DFT results

Ba3Sr3Ca (0001) (space group P63/m), t_film = 6.9 Å; PBEsol; work function φ 2.47 eV
GaGe2Bi, (110) film, about 8 Å thick, with Sb for the outermost Bi; WC; work function φ 4.45 eV
Ca2Ag3In2 (001) (space group C2/m), t_film = 6.5 Å; PBEsol; work function φ 3.75 eV
Ba3Al2Sn2 (space group Immm), (100) surface, 9.1 Å film; HSE06; work function φ 2.88 eV
InSb2Te4, Te_In[0] center in a sheet, 28-atom simulation cell; sX-LDA; work function φ 4.90 eV
Nb8Au (100) (space group I4/mmm), t_film = 9.7 Å; optB88-vdW; work function φ 4.03 eV
B2PSb (space group R3m), (11-20) surface, 5.2 Å film; TM (remark: doubtful); work function φ 5.33 eV
WNi3 (100) (space group I4/mmm), t_film = 7.1 Å; mBEEF; work function φ 4.98 eV